DFT results

We ran harmonic transition-state theory on rev-vdW-DF2 on the reaction Ir(EtCp)(cod)* → Ir(cyclo[C(CHCH3)CHCHCHCH])(cod)* + H* on Ir(211) precovered with 7.7 NH per nm² (1.82 nm² cell, cod: 1,5-cyclooctadiene) (remark: this method missed its lab check on clean surfaces' barriers; an adsorbed state may be short-lived; may be too fast, as any rise to the separated fragments isn't counted) and found that its log10(k_f/s⁻¹) at 200 °C is -1.0, its log10(k_f/s⁻¹) at 300 °C is 1.5 and its log10(k_f/s⁻¹) at 400 °C is 3.2. We ran harmonic transition-state theory on rev-vdW-DF2 on the surface reaction Rh(CH₂CHCH₂)(CO)₂(ads) → Rh(CH₂CHCH₂)(CO)(ads) + CO(ads) on NH-covered Rh(111) (6.0 NH per nm²) (1.01 nm² surface supercell) (remark: this method missed its lab check on clean surfaces' barriers; the layer rearranges into a higher form than its reference, and a lower one may exist; may be too fast, as any rise to the separated fragments isn't counted) and found that its log10(k_f/s⁻¹) at 200 °C is 11.6, its log10(k_f/s⁻¹) at 300 °C is 11.8, its log10(k_f/s⁻¹) at 400 °C is 12.0 and its log10 of the probability of reaction per impinging gas molecule at 300 °C, provided the layer does not block it is 0.0. When the reaction Ru(cymene)(tmm)* → Ru(cyclo[C(CH(CH3)2)CHCHC(CH2)CHCH])(tmm)* + H* on Ru(0001) precovered with 7.5 O per nm² (1.59 nm² cell, cymene: p-cymene, tmm: trimethylenemethane) is calculated with harmonic transition-state theory on r2SCAN+rVV10//rev-vdW-DF2 (remark: the same calculation in rev-vdW-DF2 missed its lab check on clean surfaces' barriers; the barrier may be too high, as the path starts above the reactants' lowest state; may be too fast, as any rise to the separated fragments isn't counted), the log10(k_f/s⁻¹) at 200 °C is 6.2, the log10(k_f/s⁻¹) at 300 °C is 7.2 and the log10(k_f/s⁻¹) at 400 °C is 7.9. We ran harmonic transition-state theory on rev-vdW-DF2 on decomposition of Ti(CH₃)Cl₃* to TiCl₃* + CH₃* on C54-structured TiSi₂(111) with Si termination and a precoverage of 17.6 H/nm² (1.36 nm² surface supercell) (remark: this method missed its lab check on clean surfaces' barriers; the surface itself rearranges; the layer rearranges into a higher form than its reference, and a lower one may exist; it may split as it lands; the layer has a lower arrangement that the search missed; the barrier may be far too high, as the path may not begin at the reactant's lowest pose; the search may have missed a lower arrangement of the layer; may include a further rebuilding of the surface; only an estimate, as no saddle converged; may be too fast, as any rise to the separated fragments isn't counted) and found that its log10(k_f/s⁻¹) at 200 °C is 5.0, its log10(k_f/s⁻¹) at 300 °C is 6.4 and its log10(k_f/s⁻¹) at 400 °C is 7.4. We ran harmonic transition-state theory on optB88-vdW//rev-vdW-DF2 on the reaction Ni(tmeda)Cl2* → Ni(CH3N(CH2)CH2CH2N(CH3)CH3)Cl2* + H* on Al/Ni-terminated NiAl(110) precovered with 5.5 C2H5 per nm² (1.64 nm² cell, tmeda: tetramethylethylenediamine) (remark: the same calculation in rev-vdW-DF2 missed its lab check on clean surfaces' barriers; the layer has a lower arrangement that the search missed; the search may have missed a lower arrangement of the layer; the barrier may be too low, as DFT didn't follow the whole path; may be too fast, as any rise to the separated fragments isn't counted) and found that its log10(k_f/s⁻¹) at 200 °C is -4.1, its log10(k_f/s⁻¹) at 300 °C is -1.1, its log10(k_f/s⁻¹) at 400 °C is 1.1 and its log10 of the probability of reaction per impinging gas molecule at 300 °C, provided the layer does not block it is -8.0. When the reaction MoCl4* + SiI3* → MoCl3* + SiClI3* on Si-terminated hexagonal MoSi2(10-11) is calculated with harmonic transition-state theory on optB88-vdW//rev-vdW-DF2 (remark: the same calculation in rev-vdW-DF2 missed its lab check on barriers; the surface itself rearranges; an adsorbate has partly split; a lower path, on which other bonds change too, may exist), the common logarithm of the rate constant of the forward reaction in s⁻¹ per site, at 200 °C and unit coverages is -2.6, the common logarithm of the rate constant of the forward reaction in s⁻¹ per site, at 300 °C and unit coverages is 0.1 and the common logarithm of the rate constant of the forward reaction in s⁻¹ per site, at 400 °C and unit coverages is 2.0. We ran harmonic transition-state theory on RPBE//rev-vdW-DF2 on the dissociation step *CHCCCC → *CHCCC + *C on the (110) facet of RuAl terminated by both Al and Ru and found that its log10(k_f/s⁻¹) at 200 °C is 2.7, its log10(k_f/s⁻¹) at 300 °C is 4.6, its log10(k_f/s⁻¹) at 400 °C is 5.9 and its log10 of the reverse reaction rate per site in s⁻¹ at unit coverages and 300 °C is 0.5. We ran harmonic transition-state theory on r2SCAN+rVV10//rev-vdW-DF2 on the reaction CoCp2* → Co(cyclo[CCHCHCHCH])(Cp)* + H* on Co/Si-terminated CoSi(100) precovered with 3.8 I per nm² (1.56 nm² surface supercell) (remark: the same calculation in rev-vdW-DF2 missed its lab check on clean surfaces' barriers; the search may have missed a lower arrangement of the layer; the slab's lower magnetic state isn't used; may be too fast, as any rise to the separated fragments isn't counted) and found that its log10(k_f/s⁻¹) at 200 °C is 11.3, its log10(k_f/s⁻¹) at 300 °C is 11.6 and its log10(k_f/s⁻¹) at 400 °C is 11.8. We ran harmonic transition-state theory on RPBE//rev-vdW-DF2 on the conversion of surface-bound MoF₆ and Si(CH₃)₃ into surface-bound MoF₅ and SiF(CH₃)₃ on Mo(110) (remark: an adsorbed state has a lower form, perhaps behind a barrier; a lower minimum lies just before the saddle; only an estimate, as no saddle converged; further bonds break past the saddle) and found that its common logarithm of the rate constant of the forward reaction in s⁻¹ per site, at 200 °C and unit coverages is 10.5, its common logarithm of the rate constant of the forward reaction in s⁻¹ per site, at 300 °C and unit coverages is 10.7 and its common logarithm of the rate constant of the forward reaction in s⁻¹ per site, at 400 °C and unit coverages is 10.9. When the reaction AlH2(iPr-amd)* → AlH(iPr-amd)* + H* on Al/Cu-terminated η2-CuAl(001) (axes b < c < a) (iPr-amd: N,N'-diisopropylacetamidinate) is calculated with harmonic transition-state theory on r2SCAN+rVV10//rev-vdW-DF2 (remark: the same calculation in rev-vdW-DF2 missed its lab check on barriers), the log10(k_f/s⁻¹) at 200 °C is 2.2, the log10(k_f/s⁻¹) at 300 °C is 4.2, the log10(k_f/s⁻¹) at 400 °C is 5.6, the log10 of the reverse reaction rate per site in s⁻¹ at unit coverages and 300 °C is 6.5 and the log10 of the reactive sticking coefficient at 300 °C is 0.0. When the reaction AlBr2Cl* → AlBr2* + Cl* on Al-terminated D023-ZrAl3(110) is calculated with harmonic transition-state theory on rev-vdW-DF2 (remark: this method missed its lab check on barriers), the log10(k_f/s⁻¹) at 200 °C is 11.8, the log10(k_f/s⁻¹) at 300 °C is 12.0, the log10(k_f/s⁻¹) at 400 °C is 12.1, the log10 of the reverse reaction rate per site in s⁻¹ at unit coverages and 300 °C is 11.0 and the log10 of the reactive sticking coefficient at 300 °C is 0.0. We ran harmonic transition-state theory on rev-vdW-DF2 on the reaction C2H2* → 2 CH* on Al-terminated Ni2Al3(10-11) (remark: this method missed its lab check on barriers) and found that its log10(k_f/s⁻¹) at 200 °C is -6.5, its log10(k_f/s⁻¹) at 300 °C is -3.0, its log10(k_f/s⁻¹) at 400 °C is -0.5, its log10 of the reverse reaction rate per site in s⁻¹ at unit coverages and 300 °C is -16.0 and its log10 of the reactive sticking coefficient at 300 °C is 0.0.